Calculated properties

Task: estimate the HSE06 result for monoclinic BaTiTa2O8 (C2/m) (lattice parameters set to BaTiV2O8 values).
Answer: calculated lowest direct band-gap energy E_dir 4.876 eV

Task: estimate the mBEEF result for tetragonal In2AlAs2Sb (I-4m2) (at a pressure of 4.5 GPa).
Answer: calculated lowest direct band-gap energy E_dir 0.740 eV